| Formula | Symmetry | Theory | Result |
|---|---|---|---|
| Ac4FeOS6 | Cm | r2SCAN | mean net atomic charge of Fe from Bader analysis 0.85 e; mean net atomic charge of Ac from Bader analysis 2.13 e; mean net atomic charge of O from Bader analysis -1.47 e; mean net atomic charge of S from Bader analysis -1.31 e |
| Ac₃Ta₂N₅S₂ | No. 139 | r2SCAN | mean net atomic charge of Ac from Bader analysis 2.09 e; mean net atomic charge of Ta from Bader analysis 2.57 e; mean net atomic charge of N from Bader analysis -1.73 e; mean net atomic charge of S from Bader analysis -1.37 e |
| SrCu₃In₃ | No. 59 | r2SCAN | mean net atomic charge of Sr from Bader analysis 1.37 e; mean net atomic charge of Cu from Bader analysis -0.46 e; mean net atomic charge of In from Bader analysis 0.01 e |
| Li₃Mn₂O₅ | No. 2 | r²SCAN+U | mean net atomic charge of Li from Bader analysis 0.90 e; mean net atomic charge of Mn from Bader analysis 1.88 e; mean net atomic charge of O from Bader analysis -1.29 e |
| NaErP₄O₁₂ | No. 14 | r2SCAN | mean net atomic charge of Na from Bader analysis 0.91 e; mean net atomic charge of Er from Bader analysis 2.38 e; mean net atomic charge of P from Bader analysis 3.88 e; mean net atomic charge of O from Bader analysis -1.57 e |
| Ca2YPaSb4 | P2/m | r²SCAN+rVV10 | mean net atomic charge of Ca from Bader analysis 1.42 e; mean net atomic charge of Y from Bader analysis 1.75 e; mean net atomic charge of Pa from Bader analysis 1.72 e; mean net atomic charge of Sb from Bader analysis -1.58 e |
| Ba₃Rh₂ZrO₉ | No. 194 | r2SCAN | mean net atomic charge of Ba from Bader analysis 1.61 e; mean net atomic charge of Rh from Bader analysis 1.58 e; mean net atomic charge of Zr from Bader analysis 2.60 e; mean net atomic charge of O from Bader analysis -1.18 e |
| YbPt2Si | Pnma | r2SCAN | mean net atomic charge of Yb from Bader analysis 1.56 e; mean net atomic charge of Pt from Bader analysis -1.14 e; mean net atomic charge of Si from Bader analysis 0.72 e |
| HfTaCr4 | F-43m | r2SCAN | mean net atomic charge of Hf from Bader analysis 1.36 e; mean net atomic charge of Ta from Bader analysis 0.54 e; mean net atomic charge of Cr from Bader analysis -0.47 e |
| Y₃RuAl₃Ge₂ | No. 189 | r2SCAN | mean net atomic charge of Y from Bader analysis 1.62 e; mean net atomic charge of Ru from Bader analysis -3.64 e; mean net atomic charge of Al from Bader analysis 1.07 e; mean net atomic charge of Ge from Bader analysis -2.22 e |
| Bi₂Se₃ | No. 12 | r²SCAN+rVV10 | mean net atomic charge of Bi from Bader analysis 1.05 e; mean net atomic charge of Se from Bader analysis -0.70 e |
| CuV₂Te₄ | No. 227 | r²SCAN+rVV10 | mean net atomic charge of Cu from Bader analysis 0.23 e; mean net atomic charge of V from Bader analysis 1.15 e; mean net atomic charge of Te from Bader analysis -0.63 e |
| ZrZnPN | No. 166 | r2SCAN | mean net atomic charge of Zr from Bader analysis 2.28 e; mean net atomic charge of Zn from Bader analysis 0.64 e; mean net atomic charge of P from Bader analysis -1.23 e; mean net atomic charge of N from Bader analysis -1.69 e |
| Ni₂Pt | No. 62 | r2SCAN | mean net atomic charge of Ni from Bader analysis 0.29 e; mean net atomic charge of Pt from Bader analysis -0.57 e |
| NaCaAs | No. 216 | r²SCAN+rVV10 | mean net atomic charge of Na from Bader analysis 0.78 e; mean net atomic charge of Ca from Bader analysis 1.40 e; mean net atomic charge of As from Bader analysis -2.19 e |
| Cu15InAl4 | P4/mmm | r2SCAN | mean net atomic charge of Cu from Bader analysis -0.45 e; mean net atomic charge of In from Bader analysis 0.36 e; mean net atomic charge of Al from Bader analysis 1.59 e |
| CaInBi₂ | No. 123 | r²SCAN+rVV10 | mean net atomic charge of Ca from Bader analysis 1.36 e; mean net atomic charge of In from Bader analysis -0.08 e; mean net atomic charge of Bi from Bader analysis -0.64 e |
| BaFeGa3 | Pm-3m | r2SCAN | mean net atomic charge of Ba from Bader analysis 1.07 e; mean net atomic charge of Fe from Bader analysis -0.33 e; mean net atomic charge of Ga from Bader analysis -0.24 e |
| Zr₂IrGa | No. 11 | r2SCAN | mean net atomic charge of Zr from Bader analysis 1.61 e; mean net atomic charge of Ir from Bader analysis -2.33 e; mean net atomic charge of Ga from Bader analysis -0.89 e |
| ordered Hg₀.₅Cd₀.₅S | No. 122 | r²SCAN+rVV10 | mean net atomic charge of Hg from Bader analysis 0.59 e; mean net atomic charge of Cd from Bader analysis 0.93 e; mean net atomic charge of S from Bader analysis -0.76 e |
| C₅H₅Cl₂Ru | No. 15 | r²SCAN+rVV10 | mean net atomic charge of Ru from Bader analysis 0.92 e; mean net atomic charge of C from Bader analysis -0.11 e; mean net atomic charge of H from Bader analysis 0.13 e; mean net atomic charge of Cl from Bader analysis -0.51 e |
| Cu₄Au₂Al | No. 65 | r2SCAN | mean net atomic charge of Cu from Bader analysis -0.04 e; mean net atomic charge of Au from Bader analysis -0.80 e; mean net atomic charge of Al from Bader analysis 1.76 e |
| C₁₀H₆F₃N | No. 19 | r²SCAN+rVV10 | mean net atomic charge of C from Bader analysis 0.28 e; mean net atomic charge of H from Bader analysis 0.09 e; mean net atomic charge of N from Bader analysis -1.30 e; mean net atomic charge of F from Bader analysis -0.68 e |
| Ga₄Al₂O₉ | No. 165 | r2SCAN | mean net atomic charge of Ga from Bader analysis 2.01 e; mean net atomic charge of Al from Bader analysis 2.59 e; mean net atomic charge of O from Bader analysis -1.47 e |
| LaInTe2 | R3m | r²SCAN+rVV10 | mean net atomic charge of La from Bader analysis 1.71 e; mean net atomic charge of In from Bader analysis 0.55 e; mean net atomic charge of Te from Bader analysis -1.13 e |
| La₄Co₃Cu | No. 25 | r2SCAN | mean net atomic charge of La from Bader analysis 1.02 e; mean net atomic charge of Co from Bader analysis -1.03 e; mean net atomic charge of Cu from Bader analysis -0.98 e |
| Pt₈CuGa₂ | No. 12 | r2SCAN | mean net atomic charge of Pt from Bader analysis -0.30 e; mean net atomic charge of Cu from Bader analysis 0.46 e; mean net atomic charge of Ga from Bader analysis 0.98 e |
| MgNi15Sn4 | P4/mmm | r2SCAN | mean net atomic charge of Mg from Bader analysis 1.59 e; mean net atomic charge of Ni from Bader analysis -0.26 e; mean net atomic charge of Sn from Bader analysis 0.58 e |
| Ga₃Sn | No. 225 | r2SCAN | mean net atomic charge of Ga from Bader analysis 0.00 e; mean net atomic charge of Sn from Bader analysis 0.01 e |
| LaPtSb | No. 194 | r²SCAN+rVV10 | mean net atomic charge of La from Bader analysis 1.66 e; mean net atomic charge of Pt from Bader analysis -1.26 e; mean net atomic charge of Sb from Bader analysis -0.40 e |
| PdSbTe | No. 14 | r²SCAN+rVV10 | mean net atomic charge of Pd from Bader analysis -0.35 e; mean net atomic charge of Sb from Bader analysis 0.44 e; mean net atomic charge of Te from Bader analysis -0.10 e |
| Fr₂HgPoS | No. 11 | r²SCAN+rVV10 | mean net atomic charge of Fr from Bader analysis 0.78 e; mean net atomic charge of Hg from Bader analysis 0.09 e; mean net atomic charge of Po from Bader analysis -0.60 e; mean net atomic charge of S from Bader analysis -1.05 e |